Crystal  System  Theory  Remark  Nearest N neighbor distance of the Ta solute [Å]  Nearest Mo neighbor distance of the Ta solute [Å]  Nearest Ti neighbor distance of the Ta solute [Å]  Bader charge of solute Ta [e]  Voronoi volume VV of solute Ta [Å³]
tantalum segregated at the Mo(110)∥TiN(001) coincidence interface  most stable site, one solute atom per 0.84 nm², matched at 12:10 surface cells, rotated by 26.2°, TiN strained by -1.9% and -4.1%  DFT-r2SCAN  an idealized interface, with no sites tried inside the TiN  2.22  2.60  2.84  0.68  17.1